When the gas-phase reaction RuCp2 + Si(NH2)4 → Ru(NHSi(NH2)3)Cp + CpH (second reactant: a molecular model of an amino group; surface modeled: silicon nitride) is calculated with ωB97M-V//ωB97X-D3(BJ) (remark: another of the model's groups binds in the highest saddle, which may lie too low), the transmission coefficient κ (Eckart tunneling, highest TS, 100 °C) is 1, the transmission coefficient κ (Eckart tunneling, highest TS, 200 °C) is 1, the transmission coefficient κ (Eckart tunneling, highest TS, 300 °C) is 1 and the transmission coefficient κ (Eckart tunneling, highest TS, 400 °C) is 1.